An Al–Li defect pair (Al_Ga–Li_Ga) in wurtzite gallium(III) nitride [P63mc, No. 186] (total spin moment of 3 μB in the +1 charge state and 2 μB in the 0 charge state) was studied in r2SCAN + one-dimensional multiphonon theory with HSE06 coupling (remark: the same atoms are lower as another defect; the spin is unsure; the carrier changes its orbital on the way; one charge would lose its carrier to a band; from an extrapolated curve; such values missed their lab check badly, and real capture can be far faster), where its direct MPE hole capture cross section at 300 K (initial charge 0) equals 8.3e-18 cm². Within HSE06 hybrid DFT, Ge_2Si≡Ge• near SiO2 on relaxed Si0.25Ge0.75(001) (0.5 Å into the Si0.25Ge0.75 from interface 2, total charge 0, reaction: Ge• + HF → Ge-F + H) (remark: one path at one site in one model; not checked against measurements) is found to have an energy of reaction (final minus initial state) of 1.51 eV.